DFT-PBEsol predicts that orthorhombic Sc4GaN5 (Immm, orthorhombic) has an atomic volume of 10.9 Å3/atom. AM05 gives NaRbKAs (F-43m) an atomic volume of 34.3 Å3/atom. MACE-MPA-0 (machine-learned potential) predicts that tetragonal NaAlHfO4 (I-4, tetragonal) has an elastic modulus C44 of 26.62 GPa, a Poisson's ratio (Voigt–Reuss–Hill average) of 0.275, a longitudinal acoustic velocity (polycrystalline average) of 4.204 km s⁻¹, a transverse sound velocity vt of the polycrystalline aggregate of 2.341 km s⁻¹ and a Debye temperature from elastic wave velocities of 303.4 K. DFT-r2SCAN gives Pb3Sn3S2Se4 (P-3m1) (+2.25% uniaxial strain along [1-100], other dimensions held) an E(ε) − E(0) of 3.860 meV per atom and a longitudinal stress in uniaxial tension (+) or compression (−) of 1.953 GPa. HISS predicts that tetragonal VPd2Pt (P4/mmm, tetragonal) (-2.4% biaxial strain in the (100) plane, other dimensions held) has a magnetization M of 0.41 Bohr magnetons per atom. DFT-r2SCAN gives trigonal SrAl2C2 (P-3m1, trigonal) an atomic volume of 14.1 Å3/atom. DFT-r2SCAN predicts that Al7As2Sb5 (R3m) (-2% uniaxial strain along [11-20]) has a softest optical mode frequency at q = 0 (negative if unstable) of 32.59 cm^-1. DFT-r2SCAN gives orthorhombic Hf3TiIn (Imm2, orthorhombic) an atomic volume of 21.1 Å3/atom. SevenNet-0 (machine-learned potential) predicts that trigonal Ga7AlN5As3 (P3m1, trigonal) (-4.5% biaxial strain in the (0001) plane) has an atomic volume of 15.0 Å3/atom. DFT-PBEsol gives cubic Fr2YInI6 (Fm-3m, cubic) an electron effective mass m* of 0.48 m₀. HSE12s gives monoclinic In2Sc3P2N3 (C2/m, monoclinic) a calculated bandgap energy of 0.00 eV. MS2 predicts that tetragonal CuCo2Al3 (P4/mmm, tetragonal) has a density of electronic states g(E) within roughly 0.2 eV on either side of the Fermi level of 0.356 states/eV per atom. DFT-PBEsol gives monoclinic NaAgCd4Ga2Se8 (Pm, monoclinic) a compression modulus of 49 GPa. DFT-PBEsol gives hexagonal Zr2AgZn6 (P6/mmm, hexagonal) a density of electronic states g(E) within roughly 0.2 eV on either side of the Fermi level of 0.474 states/eV per atom, a shear modulus (VRH average) of 52.07 GPa, a Young's modulus (Voigt–Reuss–Hill average) of 134.6 GPa, an elastic modulus C11 of 194.8 GPa, an elastic modulus C12 of 73.34 GPa and an elastic modulus C13 of 73.90 GPa. rVV10 gives monoclinic NiC2N2Se2 (C2/m, monoclinic) a magnetization M of 0.29 Bohr magnetons per atom. DFT-HSE06 predicts that tetragonal Hf3Co (P4/mmm, tetragonal) has a calculated bandgap energy of 0.00 eV.